Computed values

- Ni(001) on a NaTaO3(010) substrate: r²SCAN+rVV10 interface spacing 1.99 angstrom
- Au3Zn on GaN(10-10): r²SCAN with HSE06 band edges (remark: this method failed its lab check) electron injection barrier 1.27 eV, hole injection barrier 1.88 eV
- P63/mmc Dy(10-10) on P-3m1 La2O3(01-11): r²SCAN+rVV10 with HSE06 band edges (remark: this method failed a lab check: a barrier's change between two metals on one substrate; 4f levels left out) electron injection barrier 0.97 eV, hole injection barrier 4.31 eV
- Pt(001) on a NaCl(001) substrate: r²SCAN+rVV10 (remark: this method failed a lab check: a work of adhesion's change between two substrates) work of separation 0.59 J m⁻², effective work of adhesion min(W_sep, 2γ_metal) 0.59 J m⁻², contact angle θ 140 °
- Co(0001) on a TiO2-ended BaTiO3(001) substrate: r²SCAN+rVV10 with HSE06 band edges electron injection barrier 0.18 eV
- CdZnTe2(110)–Ru2Si interface: r²SCAN with HSE06 band edges (remark: this method failed a lab check: a barrier's change between two contacts on one III–V crystal; this method failed a lab check: a barrier's change between two nitrides or other such compounds on Si or Ge) electron injection barrier 0.59 eV, hole injection barrier 0.89 eV
- RuB2 on AlGaSb2(110): r2SCAN specific interfacial energy 1.03 J m⁻²
- Zr substituting for Ti at the C49-TiSi2(021)/Si(110) interface, 1.19×10¹⁴/cm²: r2SCAN (remark: the contact is strongly strained; an idealized interface; this method failed its lab check) segregation energy from bulk C49-TiSi2 -0.64 eV
- P-4m2 InGaSb2(112) [zincblende (110)] on P-4m2 CdZnTe2(100) [zincblende (110)], fit 3: r²SCAN+rVV10 work of separation 0.96 J m⁻², distance between the closest film and substrate atoms 2.61 angstrom, dipole at the interface -0.15 eV
- film of Cu3Au(100) on WO3(001): r²SCAN+rVV10 with HSE06 band edges (remark: this method failed a lab check: a barrier's change between two metals on one substrate) electron injection barrier -0.82 eV, hole injection barrier 2.49 eV
- Si(110)/InGaP2(112) [zincblende (110)] junction, fit 2: r²SCAN+rVV10 (remark: not checked against measurements) VBM of Si relative to InGaP2 0.03 eV, CBM of Si relative to InGaP2 -0.60 eV
- Ru(0001)/ML SnSe2 contact: r²SCAN+rVV10 with HSE06 band edges (remark: the sheet didn't stay whole; this method failed a lab check: a barrier's change between two contacts, against spectra) electron injection barrier 0.30 eV, hole injection barrier 1.135 eV
- amorphous Al2O3 covered by crystalline IrMo, interfacial oxygen 4.5 nm⁻²: r²SCAN with HSE06 band edges (remark: a learned potential made the glass; doubtful) hole injection barrier 3.257 eV
- In0.125Ga0.875As0.4375P0.5625/AlAs0.125P0.875 heterostructure grown on Al0.375Ga0.625P(001): HSE06 + spin-orbit coupling CBM of AlAs0.125P0.875 relative to In0.125Ga0.875As0.4375P0.5625 -0.560 eV, VBM of In0.125Ga0.875As0.4375P0.5625 relative to AlAs0.125P0.875 0.878 eV, calculated energy gap of In0.125Ga0.875As0.4375P0.5625 1.777 eV, calculated energy gap of AlAs0.125P0.875 2.095 eV
- Nb3Sn on diamond(110): r2SCAN specific interfacial energy 3.15 J m⁻²
- Ge/AlAs0.375P0.625 heterostructure grown on Ge(110): HSE06 + spin-orbit coupling VBM of Ge relative to AlAs0.375P0.625 1.437 eV, calculated energy gap of Ge 0.716 eV, calculated energy gap of AlAs0.375P0.625 1.987 eV
- MgGeP2(110)/MgSiAs2(110) junction: r²SCAN+rVV10 with dielectric-dependent hybrid r²SCAN band edges (remark: not checked against measurements) VBM of MgGeP2 relative to MgSiAs2 -0.35 eV, CBM of MgGeP2 relative to MgSiAs2 -0.06 eV
- amorphous ZrO2 covered by CaIr: r2SCAN (remark: a learned potential made the glass) vacuum WF of the gate electrode with the dielectric removed 2.758 eV, unrelaxed W_sep 3.014 J m⁻²
- W5Si3(110)/Li2PdO2(001): r²SCAN+rVV10 shortest nearest-neighbor distance across the interface 1.71 angstrom, interfacial dipole energy 1.45 eV
- P63/mmc Ti2AlN(0001) on F-43m InP(110): r²SCAN+rVV10 shortest nearest-neighbor distance across the interface 2.34 angstrom, interfacial dipole energy 0.62 eV
- Fm-3m CaF2(110) on P4/nmm PrOI(001): r²SCAN+rVV10 with HSE06 band edges (remark: 4f levels left out) VBM of CaF2 relative to PrOI -2.23 eV, CBM of CaF2 relative to PrOI 2.94 eV
- AuAl2(111)/ML PbI2 contact: r²SCAN+rVV10 with HSE06 band edges (remark: this method failed a lab check: a barrier's change between two contacts, against spectra) hole injection barrier 2.729 eV
- Sb(0001) on a VN(110) substrate: r²SCAN+rVV10 work of separation 1.20 J m⁻², effective work of adhesion min(W_sep, 2γ_metal) 0.60 J m⁻², contact angle θ 0 °, interface spacing 2.31 angstrom
- GaN with an amorphous B0.6Ta0.4O1.9 overlayer: r²SCAN with hybrid band edges (remark: a learned potential made the glass; this method failed a lab check: barrier for electrons) CBM of B0.6Ta0.4O1.9 relative to GaN 1.867 eV